First-principles data

compound; method; remark; result
Pna2₁ BiInO₃(100) with a Pnma SrSnO₃(001) overlayer; r²SCAN+rVV10; -; "interfacial work of separation 2.57 J/m^2; shortest interatomic distance across the interface 2.05 angstrom; interface dipole potential step ΔV -0.343 eV"
Fm-3m NaCl(100) on F-43m AlSb(100); r²SCAN+rVV10; -; "interfacial work of separation 0.244 J/m^2; shortest interatomic distance across the interface 2.46 angstrom; interface dipole potential step ΔV -2.11 eV"
F-43m InP(111)B with an I4/mcm KInTe₂(100) overlayer; r²SCAN+rVV10; -; "interfacial work of separation 0.479 J/m^2; shortest interatomic distance across the interface 2.48 angstrom; interface dipole potential step ΔV -0.421 eV"
P6₃/mmc WSe₂(0001) with a Fdd2 Sr₃P₄(100) overlayer; r²SCAN+rVV10; -; "interfacial work of separation 0.167 J/m^2; shortest interatomic distance across the interface 3.29 angstrom; interface dipole potential step ΔV -0.00851 eV"
Cr(110)/Al-terminated V₂AlC(0001) stack; r²SCAN+rVV10; -; "interfacial work of separation 3.95 J/m^2; W_ad (capped at 2γ_metal) 3.95 J/m^2; Young's contact angle 74.9 degrees; interfacial separation 2.28 angstrom"
F-43m CdTe(110) with a Pnma CaZrO₃(001) overlayer; r²SCAN+rVV10; -; "interfacial work of separation 0.501 J/m^2; shortest interatomic distance across the interface 2.23 angstrom; interface dipole potential step ΔV -0.751 eV"
F-43m GaSb(110) with a P-6m2 WC(10-10) overlayer, lattice match 2; r²SCAN+rVV10; this method failed a lab check: work of separation; interfacial work of separation 1.47 J/m^2
Fm-3m Mg₂Ge(111) with a F-43m ZnSe(110) overlayer; r²SCAN+rVV10; -; "interfacial work of separation 0.620 J/m^2; shortest interatomic distance across the interface 2.52 angstrom; interface dipole potential step ΔV 1.61 eV"
Pnma NiSi(001) with a Cmcm YSi(001) overlayer, lattice match 2; r²SCAN+rVV10; -; "interfacial work of separation 2.78 J/m^2; shortest interatomic distance across the interface 2.31 angstrom; contact potential difference Φ(film) − Φ(substrate) -1.31 eV"
Cm InGa₃N₄(010) [wurtzite (11-20)] with a Fm-3m LiBr(100) overlayer; r²SCAN+rVV10; -; "interfacial work of separation 1.22 J/m^2; shortest interatomic distance across the interface 1.97 angstrom; interface dipole potential step ΔV -0.462 eV"
Ia-3 Sc₂O₃(100) with an I4/m Ta₄N₅(001) overlayer; r²SCAN+rVV10; this method failed a lab check: work of separation; interfacial work of separation 1.94 J/m^2
P63/mmc InSe(0001) on R-3m Bi2Se3(0001); r²SCAN+rVV10; -; "interfacial work of separation 0.276 J/m^2; shortest interatomic distance across the interface 3.69 angstrom; interface dipole potential step ΔV -0.0184 eV"